Simulation summary

With r²SCAN, we obtain for orthorhombic Ta-Rh-Cu compound TaRhCu [Ama2, orthorhombic] a ρλ along the worst axis of 30.8 ×10⁻¹⁶ Ω m².
Calculations on monoclinic Zr-Co-Rh compound Zr4CoRh3 [Pm, monoclinic] with r²SCAN yield an average QTAIM atomic volume of Zr of 14.1 Å3, an average QTAIM atomic volume of Co of 18.2 Å3 and an average QTAIM atomic volume of Rh of 22.3 Å3.
With r²SCAN, we obtain for tetragonal scandium magnesium indium nitride Sc2MgInN [P4/mmm, tetragonal] a Sc-site V_zz of -7.14 ×10²¹ V/m², an asymmetry parameter η of the Sc EFG tensor of 0.25, a Sc NQCC (absolute value) of 38.0 MHz, a frequency of the uppermost Sc NQR line of 8.09 MHz, a Mg-site V_zz of -2.26 ×10²¹ V/m² and an asymmetry parameter η of the Mg EFG tensor of 0.00.
With r²SCAN, we obtain for Sr3LaRhO6 [R-3c] a slope of E_g versus pressure of 11.7 meV/GPa, a calculated volume deformation potential of the band gap a_V of -1.29 eV, a calculated volume deformation potential of the minimum direct band gap of -1.44 eV and a hydrostatic bulk modulus of 109 GPa.